Calculated properties

CeTh7O16 in Fm-3m, (111) facet | DFT-r2SCAN (remark: on the first side of (111), O next to Th, H to O and Th) | H2O dissociation barrier relative to the adsorbed molecule at the DFT level used 0.09 eV | energy of the H2O splitting transition state in the functional used for this attempt -0.61 eV